Calculated properties

Compound  Symmetry  System  Method  Remark  Result
Fe2Ta  Fd-3m, no. 227  -  r²SCAN  -  net spin moment 1.3 Bohr magnetons per atom
Ag4AsF  R-3m  -  PBE  -  DOS near E_F (about ±0.2 eV) 0.180 states/eV per atom
BaAg2Se2  I4/mmm  -2% biaxial strain in the (001) plane  PBE  -  calculated E_g 0.7 eV
B2NAs  P-6m2  on the lattice of B2NP  r²SCAN  -  calculated E_g 0.0 eV
BiInSb4Te9  -  2D sheet, isotropic in-plane strain of -1.6%  PBE  doubtful: the k-points may have missed a band edge, or a crossing of bands  calculated E_g 0.4 eV
GeMgN2  P3m1, no. 156  -2.25% (0001) biaxial strain, out-of-plane dimension fixed  MACE-MPA-0+D3(BJ) (machine-learned potential)  without LO-TO splitting  highest phonon wavenumber at q = 0 (without LO–TO splitting) 837 cm-1
Al2Ga3InP6  P-4m2, no. 115  -  PBEsol  -  conduction-band effective mass 0.34 m_0
BaZrO3  P4mm  on the lattice of BaTiO3  PBEsol  -  ⟨d_NN⟩ 2.151 Å; Zr-site bond length averaged over the 6 nearest neighbours 1.992 Å